Calculated properties

Si3C [P3m1], neutral C-on-Si antisite (site 3 of 9), 36-atom cell, C-rich / r2SCAN / formation energy -0.63 eV
Pd2Te2SeS [Pm], I substituting for Se, 1 in 4 / rev-vdW-DF2 (remark: doubtful: it includes the strain energy of another functional's geometry) / substitution energy 0.24 eV
zinc-blende GaSb [F-43m], (110) surface, 8.8 Å film / LDA / calculated smallest direct gap 0.754 eV [measured: bulk GaSb (cubic, F-43m): band gap = 0.72 eV (300 K)]
LiFeAs [P4/nmm], Cd substituting for Li, 1 in 8 / PBE (remark: doubtful) / density of states within about 0.4 eV of the Fermi level 0.612 states/eV per atom / spin polarisation near the Fermi level -7.82 % / net spin moment of the cell 2.823 μB / largest spin moment on one atom 1.446 μB